copper gallium antimonide (Cu6GaSb) (space group Pmm2, No. 25), sheared by +6.75% between the [001] and [100] axes
functional: AM05
density of states within about 0.2 eV of the Fermi energy: 0.266 states/eV per atom
energy relative to the unstrained structure: 10.40 meV/atom
tangential stress: 3.759 GPa